First-principles data

InGaZnO₄ quenched into the amorphous state at 270 K ps⁻¹, O atom (bonded to 3 In and 1 Zn; 2.98 Å from the defect) at interstitial H (charge +1; as a hydroxyl; nearest metals Zn at 2.4 Å, Zn at 2.5 Å, Ga at 2.6 Å, In at 2.8 Å and Zn at 2.8 Å)
functional: r2SCAN meta-GGA
remark: such values missed their lab check; a learned potential made the glass; includes a lasting rearrangement of the glass
quadrupole coupling C_Q of ¹⁷O: 3.11 MHz
field-gradient asymmetry η: 0.85

a-GaZnO (Ga:Zn = 1:1), O atom (bonded to 2 Ga and 1 Zn; to 2 Ga and 2 Zn without the defect; 3.19 Å from the defect) at interstitial H (charge -1; as a hydroxyl; nearest metals Ga at 2.5 Å, Ga at 2.5 Å, Zn at 2.5 Å, Zn at 2.6 Å and Zn at 2.8 Å)
functional: LAK on r2SCAN geometries
remark: such values missed their lab check; a learned potential made the glass; metals trap two of the electrons, and in HSE06 such forms are almost never as stable as charge +1
quadrupole coupling C_Q of ¹⁷O: 4.43 MHz

amorphous In-Ga-Zn oxide (In:Ga:Zn = 2:1:1), O atom (bonded to 1 In, 1 Ga and 1 Zn at 1.81 to 2.05 Å), defect-free, quenched sample 1
functional: HSE06 on r2SCAN geometries
remark: such values missed their lab check; a learned potential made the glass
quadrupole coupling C_Q of ¹⁷O: 5.65 MHz

amorphous In2O3, O atom (bonded to 3 In; 3.52 Å from the defect) at an O vacancy (charge +2; the missing O was bonded to 3 In; nearest metals In at 2.1 Å, In at 2.1 Å, In at 2.3 Å, In at 3.5 Å and In at 3.6 Å)
functional: HSE06 on r2SCAN geometries
remark: such values missed their lab check; a learned potential made the glass; includes a lasting rearrangement of the glass
quadrupole coupling C_Q of ¹⁷O: 4.90 MHz

amorphous In-Ga-Zn oxide (In:Ga:Zn = 1:1:4), O atom (bonded to 1 In, 1 Ga and 1 Zn; 1.61 Å from the defect) at interstitial H (charge -1; as a hydroxyl; nearest metals Ga at 2.5 Å, In at 2.5 Å, In at 2.6 Å, In at 2.7 Å and Zn at 2.8 Å)
functional: LAK on r2SCAN geometries
remark: such values missed their lab check; a learned potential made the glass; it may ionize in a larger cell; metals trap two of the electrons, and in HSE06 such forms are almost never as stable as charge +1; includes a lasting rearrangement of the glass
quadrupole coupling C_Q of ¹⁷O: 2.35 MHz

amorphous In-Ga-Zn oxide (In:Ga:Zn = 1:3:2), O atom (bonded to 1 In and 2 Ga at 1.79 to 2.04 Å), defect-free, quenched sample 5
functional: LAK on r2SCAN geometries
remark: such values missed their lab check; a learned potential made the glass
quadrupole coupling C_Q of ¹⁷O: 3.95 MHz

amorphous In-Ga-Zn oxide (In:Ga:Zn = 5:1:3), O atom (bonded to 4 In; 3.05 Å from the defect) at an O vacancy holding one H (charge +1; as H on metal; the missing O was bonded to 3 In and 1 Zn; nearest metals In at 2.0 Å, In at 2.4 Å, In at 2.5 Å, Zn at 2.9 Å and In at 3.4 Å)
functional: LAK on r2SCAN geometries
remark: such values missed their lab check; a learned potential made the glass; the structure isn't a minimum in HSE06
quadrupole coupling C_Q of ¹⁷O: 3.07 MHz